PBEsol predicts that Ge2Sn2Si3C (Amm2) (remark: doubtful: the cell and its end members may not have kept one structure) has a mixing energy relative to Ge2Si5C and Ge2Sn5C in the Amm2 structure of 10.53 meV/atom.